Simulation summary

Formula & Space group & Functional & E$_f$ [eV per atom] \\
\hline
PtIn$_2$ & C2/m, monoclinic & r2SCAN meta-GGA & -0.50 \\
Ba$_2$MgAg$_3$Bi$_4$ & P$\bar{4}$m2, tetragonal & r2SCAN+rVV10 & -0.55 \\
BaSr$_2$Al$_2$Sn$_2$ & Immm, orthorhombic & r2SCAN meta-GGA & -0.63 \\
RuPd$_4$Al$_5$ & P4/mmm, tetragonal & r2SCAN meta-GGA & -0.89 \\
Mg$_6$Ir$_7$Al$_{16}$ & Fm$\bar{3}$m, cubic & r2SCAN meta-GGA & -0.70 \\
CsSrSbSe$_4$ & P2$_1$/m, monoclinic & r2SCAN+rVV10 & -1.16 \\
Pd3Pt4Sn & Pmma & r2SCAN meta-GGA & -0.22 \\
Pd$_2$CuAl & Fm$\bar{3}$m, cubic & r2SCAN meta-GGA & -0.63 \\
BiIn2CrS6 & P21/m & r2SCAN+rVV10 & -0.64 \\
Cs$_2$LiFeBr$_6$ & Fm$\bar{3}$m, cubic & r2SCAN+U+rVV10 & -1.48 \\
Ba$_6$AsSe$_2$I$_3$ & C2/m, monoclinic & r2SCAN+rVV10 & -1.94 \\
C$_9$H$_{21}$O$_4$P & P6$_3$, hexagonal & r2SCAN+rVV10 & -0.41 \\
LaScSi & P4/nmm, tetragonal & r2SCAN meta-GGA & -0.70 \\
Ca$_6$AsP$_2$Cl$_3$ & C2/m, monoclinic & r2SCAN+rVV10 & -1.96 \\
Ba$_3$LaPt$_2$O$_9$ & C2/c, monoclinic & r2SCAN meta-GGA & -2.19 \\
Ag2AuZn2 & Immm & r2SCAN meta-GGA & -0.05 \\
LaMg$_2$PtIn & I4mm, tetragonal & r2SCAN meta-GGA & -0.68 \\
RbZn$_2$MnCl$_8$ & P$\bar{1}$, triclinic & r2SCAN+U+rVV10 & -1.45 \\
Sr2PtZn & Amm2 & r2SCAN meta-GGA & -0.63 \\
Y5Zr4Co4 & I4/m & r2SCAN meta-GGA & -0.04 \\
La$_2$Pt$_4$SnSb$_3$ & P$\bar{4}$m2, tetragonal & r2SCAN meta-GGA & -0.99 \\
Co3NiPt12 & P4/mmm & r2SCAN meta-GGA & -0.12 \\
Pd$_6$Zn$_2$Si & P$\bar{6}$2m, hexagonal & r2SCAN meta-GGA & -0.52 \\
Rb2SrU2O7 & I4/mmm & r2SCAN+U & -3.14 \\